Simulation summary

When C incorporated on the O sublattice paired with S incorporated on the O sublattice in alpha-quartz SiO2 (P3221) (charge state 0, C1 symmetry) is calculated with PBEsol at r²SCAN's lattice, the bond length C-S (at the defect) is 1.766 Å.